Computed values

compound, space group, theory, result
CuInGeSe4, I-4, r2SCAN+rVV10, average Bader charge of Cu 0.42 e; average Bader charge of In 1.11 e; average Bader charge of Ge 0.99 e; average Bader charge of Se -0.63 e
Ba6Bi3Sb (barium bismuth antimonide), "P21/c, #14", r2SCAN + spin-orbit coupling, valence-band spin-splitting energy 0.00 meV; spin-splitting coefficient αVB 0.00 eV Å; conduction-band spin splitting 0.00 meV; coefficient α of the linear-in-k spin splitting in the conduction band 0.00 eV Å